- zinc-blende Si0.5Sn0.5: PBE calculated smallest valence-to-conduction band gap at the same k-point 0.361 eV
- Pd2Pb3 in #164: PBEsol (remark: without LO-TO splitting) highest phonon wavenumber at q = 0 (without LO–TO splitting) 121 1/cm